r²SCAN-D4//ωB97X-D3(BJ) run on reaction Si(CF3)Cl(g) + e⁻ → Si(CF3)⁻(g) + Cl(g) (remark: not checked against measurements) finished: Eth (thermochemical, 0 K) = 2.41 eV
r²SCAN+SOC + Boltzmann transport with a constant mean free path run on Ni3In2S2 shandite, r2SCAN-relaxed structure (remark: the same calculation in r2SCAN missed its lab check; so anisotropic that a polycrystal's value can lie far from the mean) finished: low-field ordinary Hall constant at 295 K for a field applied along the a direction (positive if hole-like) = -1.93 ×10⁻¹⁰ m³/C, low-field ordinary Hall coefficient RH at 295 K for B ∥ c = 2.85 ×10⁻¹⁰ m³/C, orientationally averaged weak-field ordinary Hall coefficient at 295 K = -0.336 ×10⁻¹⁰ m³/C